lanthanum bismuth indium selenide LaBiIn2Se4 in P2/m, No. 10, (001) surface, a half layer of In termination above 2 Se by r²SCAN+rVV10 -> average surface stress (f_xx + f_yy)/2 (positive in tension) 0.2 N/m
C5H4N2O5Pb(001) surface in P2_1/c, No. 14, H (out of PbH2O) termination above H (out of PbH2O), O (out of CO2N), H (out of CHON), CON (out of CHON), C3O, CON (out of CO2N), H, PbHO (out of PbH2O), PbHO (out of PbH2O) and H by r²SCAN+rVV10 -> average surface stress (f_xx + f_yy)/2 (positive in tension) 0.3 N/m
Ba-Rh-In compound BaRhIn3 in Cmmm, No. 65, (010) surface, Ba termination above 2 In by r²SCAN -> average surface stress (f_xx + f_yy)/2 (positive in tension) 0.6 N/m
Ag2VO(P2O7) in P21/c, (100) surface, ending in O (out of AgO) over Ag (out of AgO) and OP by r²SCAN+U -> average surface stress (f_xx + f_yy)/2 (positive in tension) 1.1 N/m
Cu2GeTeS2(110) surface in Imm2, No. 44, a half layer of Te termination above Cu by r²SCAN -> average surface stress (f_xx + f_yy)/2 (positive in tension) 0.4 N/m
titanium niobium carbide TiNbC2 in R-3m, No. 166, (10-14) surface, TiNbC2 termination above TiNbC2 by r²SCAN -> average surface stress (f_xx + f_yy)/2 (positive in tension) 3.9 N/m
magnesium tantalum nitride Mg2TaN3 in C2/m, No. 12, (131) surface, Mg2TaN3 termination above Mg2TaN3 by r²SCAN -> average surface stress (f_xx + f_yy)/2 (positive in tension) 3.3 N/m
magnesium tin telluride MgSn5Te6 in C2/m, No. 12, (131) surface, Te termination above MgSn5Te4 by r²SCAN+rVV10 -> average surface stress (f_xx + f_yy)/2 (positive in tension) -0.1 N/m
Ca6Sn2Ge in P-62m, (10-10) surface, ending in half a plane of Ca2Ge over Ca by r²SCAN -> average surface stress (f_xx + f_yy)/2 (positive in tension) 0.5 N/m
In2Te2Se(010) surface in Cc, No. 9, TeSe termination above In by r²SCAN+rVV10 -> average surface stress (f_xx + f_yy)/2 (positive in tension) 0.0 N/m
YCr4C4 in I4/m, (130) surface, ending in Cr over CrC by r²SCAN -> average surface stress (f_xx + f_yy)/2 (positive in tension) 0.3 N/m
Sr-Au-Al compound SrAu3Al2 in Pnma, No. 62, (001) surface, Sr (out of SrAu) termination above Au (out of SrAu) and 2 Al by r²SCAN -> average surface stress (f_xx + f_yy)/2 (positive in tension) 0.3 N/m
rubidium tungsten chloride Rb2WCl6 in C2/m, No. 12, (110) surface, RbCl3 termination above W by r²SCAN+U+rVV10 -> average surface stress (f_xx + f_yy)/2 (positive in tension) 0.1 N/m
lanthanum ruthenium boride LaRu2B2 in Fddd, No. 70, (010) surface, B termination above LaRu2 by r²SCAN -> average surface stress (f_xx + f_yy)/2 (positive in tension) 2.8 N/m
Mg-In-Sn compound Mg2In3Sn3 in Pmmm, No. 47, (112) surface, Mg2In3Sn3 termination above Mg2In3Sn3 by r²SCAN -> average surface stress (f_xx + f_yy)/2 (positive in tension) 1.0 N/m
zirconium rhodium germanide ZrRhGe in Pnma, No. 62, (101) surface, Ge termination above Zr by r²SCAN -> average surface stress (f_xx + f_yy)/2 (positive in tension) 1.1 N/m